Computed values

When niobium trialuminide (NbAl$_{3}$) in No. 139 (D0₂₂, strain along the (110) normal only, in-plane cell frozen) is calculated with r²SCAN, the stiffness of the softest long-wavelength acoustic wave (at 18% tensile strain) is 25.6 GPa.
When cadmium(II) sulfide (CdS) in No. 216 (under (111)[1-10] shear, all other stress components relaxed) is calculated with r²SCAN, the stiffness of the softest long-wavelength acoustic wave (at 31.5% shear strain) is 1.6 GPa.
When tantalum trialuminide (TaAl$_{3}$) in No. 139 (D0₂₂, [101] uniaxial-stress tension (transverse and shear stresses zero)) is calculated with r²SCAN, the stiffness of the softest long-wavelength acoustic wave (at 12.5% tensile strain) is 21.8 GPa.